Calculated properties

When the band of the antisymmetric deformation of CH3 bonded to Mo (2 modes per cell) at the reacting site after the step O-MoCl4* + AlMe3 → O-MoMeCl3* + AlMe2Cl (earlier: MoCl5 binds at O-H and loses Cl as HCl) on α-cristobalite SiO2(101) with 4.9 single silanols per nm² (1.6 nm² cell) is calculated with rev-vdW-DF2 (remark: such values missed their lab check in r2SCAN+rVV10; the product may have lower forms), the harmonic wavenumber (intensity-weighted mean) is 1368 cm-1.

When the band of the O-H stretch of weakly hydrogen-bonded OH bonded to two Al (the higher in wavenumber of 2 such; one mode per cell) at the reacting site after the step O-SiMe3* + Al2Me6 → O-Al2Me5* + SiMe4 (earlier: SiMe3(NMe2) binds at O-H and loses NMe2 as HNMe2) on surface-hydroxylated α-Al$_2$O$_3$(0001) with bridge-bonded OH at an areal density of 15.3 nm⁻² (cell covering 1.4 square nanometres) is calculated with PBEsol (remark: such values missed their lab check in r2SCAN+rVV10; the product may have lower forms), the harmonic wavenumber is 3732 cm-1.

We ran rev-vdW-DF2 on the band of the scissor of NH2 bonded to Mo and N (one mode per cell) at the reacting site after the step N2H4 → NHNH2* + H* (N2H4 dissociates at a bond to H) on O-covered Mo(110) (2×1, 0.5 ML, threefold hollows) (cell covering 1.1 square nanometres) (remark: such values missed their lab check in r2SCAN+rVV10; the product may have lower forms) and found that its harmonic wavenumber is 1558 cm-1.

When the band of the bend of NH bonded to two Si (one mode per cell) at the reacting site after the step N-HfCl3* + N2H4 → N-HfCl2(NHNH2)* + HCl (earlier: HfCl4 binds at N-H and loses Cl as HCl) on β-Si$_3$N$_4$(0001) functionalized with NH$_2$ at 6.0/nm² and NH at 6.0/nm² (cell covering 1.5 square nanometres) is calculated with r2SCAN+rVV10 (remark: such values missed their lab check in r2SCAN+rVV10; the product may have lower forms), the harmonic wavenumber is 1176 cm-1 and the harmonic wavenumber with D in place of H is 997 cm-1.

We ran PBEsol on the band of the bend of OH bonded to Ga and In (mixed with the C-C stretch of CH3 bonded to C; the higher in wavenumber of 2 such; 2 modes per cell) at the reacting site after the step O-H* + Si(OEt)4 → O-Si(OEt)3* + EtOH on amorphous InGaZnO4 with 6.9 OH per nm² (1.2 nm² cell) (remark: such values missed their lab check in r2SCAN+rVV10; one small patch, and a learned potential made the glass; the product may have lower forms) and found that its harmonic wavenumber (intensity-weighted mean) is 930 cm-1.

We ran r2SCAN+rVV10 on the band of the antisymmetric C-H stretch of CH3 bonded to N (the 2nd highest in wavenumber of 3 such; 2 modes per cell) at the reacting site after the step SiMe2(NMe2)2 → SiMe2(NMe2)* + NMe2* on bare monoclinic HfO2(-111) (1.3 nm² cell) (remark: such values missed their lab check in r2SCAN+rVV10; the product may have lower forms) and found that its harmonic wavenumber (intensity-weighted mean) is 3051 cm-1, its anharmonic wavenumber (Morse estimate) is 2918 cm-1 and its harmonic wavenumber with D in place of H is 2254 cm-1.

We ran PBEsol on the band of the rock of CH3 bonded to C (mixed with the symmetric Mo-N stretch of N bonded to C and Mo; the highest in wavenumber of 5 such; one mode per cell) at the reacting site after the step Si-H* + Mo(NtBu)2(NMe2)2 → Si-Mo(NtBu)2(NMe2)* + HNMe2 on Si(100)-(2×1), with one H on each dimer atom (1.2 nm² cell) (remark: the product may have lower forms) and found that its harmonic wavenumber is 1124 cm-1.

When a nearest-neighbor $\mathrm{v_{Te}}$–$\mathrm{H_{i}}$ pair in ZnTe (charge +1, C2v symmetry, local vibrational mode: the highest of 4 found about its light atoms, an asymmetric Zn-H-Zn stretch) is calculated with RPBE at r2SCAN's lattice (remark: rough, as the stretch pulls hard on its neighbours), the harmonic wavenumber (64-site cell, one k-point) is 1106 cm-1.

We ran PBEsol on the band of the symmetric Mo-O stretch of O bonded to Mo and Ti (one mode per cell) at the reacting site after the step MoO2Cl* → MoO2* + Cl* (earlier: MoO2Cl2 dissociates at its bond to Cl) on bare anatase TiO2(101) (1.2 nm² cell) (remark: such values missed their lab check in r2SCAN+rVV10; the product may have lower forms) and found that its harmonic wavenumber is 828 cm-1.

When the band of the twist of CH2 bonded to C and Ir (mixed with the twist of CH2 bonded to two C; wag of CH2 bonded to C and Ir; one mode per cell) at the reacting site after the step Ru(EtCp)2 → C14H17Ru* + H* (Ru(EtCp)2 dissociates at a C-H bond of an ethyl's CH3) on Ir(111), with a quarter layer of O in fcc hollows (2×2) (cell covering 1.0 square nanometres) is calculated with rev-vdW-DF2 (remark: such values missed their lab check in r2SCAN+rVV10; the product may have lower forms), the harmonic wavenumber is 1069 cm-1.

When $\mathrm{N_{Ga}}$ in GaN (charge +3, Cs symmetry, local vibrational mode: the 3rd highest of 6) is calculated with RPBE at r2SCAN's lattice, the harmonic wavenumber is 858 cm-1.

We ran r2SCAN on a vacancy of Ge next to interstitial H in α-quartz GeO2 (P3121) (charge 0, C1 symmetry, local vibrational mode: the 2nd highest of 4, mostly of atoms other than the defect's H and O, in a phonon gap) (remark: its lab check passed, but had no case like this) and found that its harmonic wavenumber is 762 cm-1 and its harmonic wavenumber (¹⁸O in place of ¹⁶O at an O 0.97 Å from the defect's H) is 728 cm-1.

We ran r2SCAN+rVV10 on the band of the symmetric N-C stretch of CH3 bonded to N (4 modes per cell) at the reacting site after the step Ti(NMe2)4 → Ti(NMe2)3* + NMe2* on pristine Ru(0001) (cell covering 1.0 square nanometres) (remark: such values missed their lab check in r2SCAN+rVV10; the product may have lower forms) and found that its harmonic wavenumber (intensity-weighted mean) is 949 cm-1 and its harmonic wavenumber with D in place of H is 825 cm-1.

We ran RPBE at r2SCAN's lattice on B on C's site next to interstitial H in 3C-SiC (F-43m) (3C polytype, charge 0, C2v symmetry, local vibrational mode: the 2nd highest of 3, a bend or wag of H across its bond to B) and found that its harmonic wavenumber is 1575 cm-1.